First-principles data

* monoclinic Ta₂Mo₂SSe₆I in Cm, No. 8, large pair separation: r2SCAN+D3(BJ) (remark: doubtful: the average over energy may be far from the value at the Fermi level itself, and can even change the other way) density of states within about 0.4 eV of the Fermi level 0.347 states/eV per atom
* Zr2Pt4S6AsSe5 in P3m1, middle pair: r²SCAN density of states within about 0.4 eV of the Fermi level 0.210 states/eV per atom